DFT results

According to r2SCAN, AlBN2 in No. 115 (biaxially strained by -0.75% in the (110) plane) has a lowest optical phonon at the zone centre (negative if imaginary) of 444.0 cm⁻¹, a mean lattice thermal conductivity at 300 K of 108.5 W/(m K), a lattice thermal conductivity across the c axis at 300 K of 115.3 W/(m K), a lattice thermal conductivity along the c axis at 300 K of 94.79 W/(m K) and a mean lattice thermal conductivity at 300 K with a single isotope of each element of 111.4 W/(m K). At the PBEsol level, GaLa3Mg2 in No. 65 shows a formation energy of -0.25 eV/atom. At the SCAN level, Na2SnF6 (sodium hexafluorostannate(IV)) in No. 162 (in the unit cell of Na2TiF6) shows a computed smallest direct gap of 6.462 eV. According to PET-MAD-S 1.6+D3(BJ) (machine-learned potential), LiClF2 in No. 12 (remark: without LO-TO splitting) has a highest zone-center phonon of 482 cm-1. According to MACE-MPA-0 (machine-learned potential), KNaMgSiS4 in I222 has a formation energy of -1.12 eV/atom. At the HSE06 level, Ga6N3PAs2 in No. 157 shows a formation energy of -0.14 eV/atom. According to r2SCAN, CdPb3Se4 in No. 12 (biaxially strained by -2.25% in the (010) plane) has a lowest optical phonon at the zone centre (negative if imaginary) of 45.26 cm⁻¹. According to PBEsol, ordered GeS0.4Se0.4Te0.2 in No. 160 has a computed smallest direct gap of 0.326 eV. At the PBEsol0 level, AlTaO4 (aluminum orthotantalate) in No. 65 shows a computed smallest direct gap of 4.080 eV. According to r2SCAN, Mn2OsSi in F-43m (remark: not the ground state; doubtful: the run may have ended in a false, metastable or unconverged electronic or spin state; without LO-TO splitting) has a highest zone-center phonon of 301 cm-1. According to r²SCAN+D3(BJ), MgMoN2 in P63/mmc (+4.5% biaxial strain in the (10-10) plane, other dimensions held) (remark: without LO-TO splitting) has a highest zone-center phonon of 727 cm-1. According to PBEsol, GaYN2 in No. 122 has a lowest optical phonon at the zone centre (negative if imaginary) of 165.5 cm⁻¹, a mean electronic relative permittivity of 7.387, a long-wavelength refractive index (mean over directions) of 2.718 and a birefringence (extraordinary less ordinary index) of -0.226. According to r²SCAN-L, ZnZr3C in No. 221 has a volume of 18.3 Å³/atom. At the HISS level, CuPtWTi in No. 47 shows a density of states within about 0.2 eV of the Fermi level of 0.489 states/eV per atom and a mean Fermi velocity of 5.277 10⁵ m/s. According to PBEsol, CrMn2Mo3V6 in No. 65 has a longitudinal speed of sound in a polycrystal of 6.654 km/s, a transverse speed of sound in a polycrystal of 3.259 km/s and an elastic Debye temperature of 465.2 K. According to PBEsol, Al2PtNi in No. 123 (in the unit cell of RuPtAl2) (remark: without LO-TO splitting) has a highest zone-center phonon of 318 cm-1. At the SevenNet-0 (machine-learned potential) level, Pt2PdSrO6 in No. 65 (biaxially strained by +3% in the (100) plane) shows a volume of 13.3 Å³/atom. At the PBEsol level, NiFe2V in No. 123 (under an applied pressure of 2.5 GPa) (remark: doubtful) shows a volume of 10.8 Å³/atom. At the r2SCAN level, ScLaLi2Te4 in No. 10 shows a volume of 29.2 Å³/atom. At the SOGGA11-X level, YBr3 in C2/m shows a computed smallest direct gap of 6.773 eV. At the CAM-B3LYP level, ZrSnI5Cl in No. 1 (remark: doubtful: this method may have relaxed the cell to another structure than the given one) shows a computed band gap of 4.95 eV. According to PBEsol, AlHf2Ti in P4/mmm (remark: without LO-TO splitting) has a highest zone-center phonon of 278 cm-1. According to LDA, Mg2HgZnSe4 in R3m has a volume of 25.1 Å³/atom. At the r2SCAN level, Pt4PdLa in No. 65 (in the unit cell of LaPdNi4) shows a lowest optical phonon at the zone centre (negative if imaginary) of -85.87 cm⁻¹. According to r²SCAN+D3(BJ), ScSb2Se2S2Br in No. 12 (-2% uniaxial deformation along [010]) (remark: without LO-TO splitting) has a highest zone-center phonon of 304 cm-1. At the PET-OMat-S (machine-learned potential) level, Cu2MgSrSi2 in No. 164 shows a bulk modulus of 69 GPa. At the LDA level, Sc4As3S in No. 65 (biaxially strained by -1% in the (001) plane) shows a density of states within about 0.2 eV of the Fermi level of 0.233 states/eV per atom, an energy relative to the unstrained cell of 2.605 meV/atom and a mean in-plane stress, positive in tension of -2.185 GPa. At the PBE0-1/3 level, Ti3Sr2BaO9 in No. 123 shows a computed smallest direct gap of 5.068 eV. At the rVV10 level, VSTe in No. 156 shows a formation energy of -0.61 eV/atom. According to PBEsol, ZrHfN2O in No. 107 (remark: doubtful) has a hole mass (harmonic mean over directions) of 0.583 m_e. At the rVV10 level, Sn3S2Se4 in P-3m1 (+4.5% biaxial strain in the (0001) plane, other dimensions held) shows a lowest optical phonon at the zone centre (negative if imaginary) of 16.37 cm⁻¹. At the HSE06 level, BaMgAg2Al2 in P-3m1 shows a formation energy of -0.23 eV/atom.